Compound; Space group; Case; Method; Remark; ΔE_sub [eV]
alpha-V2Zn3O8; -; Ti_Zn defect (site 2 of 2), sublattice concentration 1/6; hybrid DFT (HSE06); doubtful: it includes the strain energy of another functional's geometry; -3.63
Cd2Rb2OSe2; C2/m; Sb_Se defect, sublattice concentration 1/8; MACE-MPA-0 (machine-learned potential); -; 1.81
Co3VSi5; I-4m2; Pt_Co defect (next to 8 Si), sublattice concentration 1/12; r²SCAN+rVV10; -; -0.48
Sn2In6Au7; R3; Ga_In defect (11-fold site), sublattice concentration 1/12; MACE-MPA-0 (machine-learned potential); -; 0.00
stannite SnZnCu2S4; -; Hf_Zn defect, sublattice concentration 1/4; DFT (r2SCAN); -; -0.37
Sn4Si4CGe7; P1; In_Si defect (site 4 of 4), sublattice concentration 1/8; r²SCAN+SOC; -; 0.30
Ga2S3; I41md; Co_Ga defect, sublattice concentration 1/16; hybrid DFT (HSE06); -; 1.50
Ti2S3; R-3; P_S defect, sublattice concentration 1/18; DFT (r2SCAN); -; 1.41
InSbS; C2/m; O substituting for S, 1 in 12; r²SCAN+D3(BJ); -; -0.87
tetragonal zircon VBiO4; I41/amd; P_O defect, sublattice concentration 1/24; DFT-PBEsol; -; 5.85
CsIF6; R-3; Cl_F defect, sublattice concentration 1/18; vdW-DF3-opt2; doubtful: it includes the strain energy of another functional's geometry; 2.04
ordered AlSCl0.5Br0.5; Cm; N_S defect (site 2 of 2), sublattice concentration 1/12; HSE06+D3(BJ); doubtful: it includes the strain energy of another functional's geometry; 2.50
YSi3; I4/mmm; Mo_Y defect (12-fold site), sublattice concentration 1/8; DFT (r2SCAN); -; 3.49
PdCs2SeTe; Cm; As_Te defect, sublattice concentration 1/7; PET-OMat-S (machine-learned potential); -; 1.22
Zn3Cu2Y; P6/mmm; Au_Cu defect, sublattice concentration 1/12; DFT-PBEsol; -; -0.53
TiGeTe4; Cmc21; Se substituting for Te (site 4 of 4), 1 in 24; PET-OMAD-S+D3(BJ) (machine-learned potential); -; -0.32
Zn5AgAu8; I-4; In_Zn defect (site 1 of 2), sublattice concentration 1/10; DFT (LDA); doubtful: it includes the strain energy of another functional's geometry; 0.34
Ta2Zr; P63/mmc; Ti_Ta defect (6-fold site), sublattice concentration 1/24; hybrid DFT (HSE06); -; 0.40
Ni6LaSi4; P-6m2; Ga_Si defect (9-fold site), sublattice concentration 1/12; MACE-MPA-0 (machine-learned potential); -; 0.86
SnS2; I41/amd; Ge_S defect, sublattice concentration 1/16; DFT-PBEsol; doubtful; 2.36
Ni6PdFe; P-6m2; Mn_Ni defect (site 1 of 2), sublattice concentration 1/18; DFT-PBEsol; -; -0.05
Cu2In3; P-3m1; Sn substituting for In (11-fold site), 1 in 18; DFT (r2SCAN); -; 0.34
Heusler AlCu2Sc; -; Ti_Sc defect, sublattice concentration 1/8; DFT-PBEsol; -; 0.35
D019 Ir3Mo; -; Ca_Ir defect, sublattice concentration 1/18; PET-OMAD-S (machine-learned potential); -; 2.75
Mg15Sb; P-6m2; Cu_Mg defect (site 2 of 5), sublattice concentration 1/45; optB88-vdW; doubtful: it includes the strain energy of another functional's geometry; 0.22
Mo3NbSe8; P-6m2; As_Se defect (site 2 of 4), sublattice concentration 1/24; rev-vdW-DF2; -; 1.43
tetragonal HfSrO3; I4/mcm; Lu_Hf defect, sublattice concentration 1/6; r²SCAN+rVV10; doubtful: it includes the strain energy of another functional's geometry; 3.29
Y6Bi2Sb3Te; P-1; In substituting for Sb (site 1 of 2), 1 in 9; PET-MAD-S 1.6 (machine-learned potential); -; 2.30
Cu3AsS4; P-43m; Sb_As defect, sublattice concentration 1/4; hybrid DFT (HSE06); doubtful: it includes the strain energy of another functional's geometry; -0.31
ZrTl2Br6; C2/m; Zn_Tl defect, sublattice concentration 1/8; DFT-PBEsol; -; 1.81
Pd5Ge; C2/m; Pt substituting for Pd (next to 2 Ge and 9 Pd), 1 in 30; PET-MAD-S 1.6 (machine-learned potential); -; 0.10
Ba2CdPoO6; Fm-3m; F substituting for O, 1 in 24; DFT (LDA); doubtful: it includes the strain energy of another functional's geometry; -1.79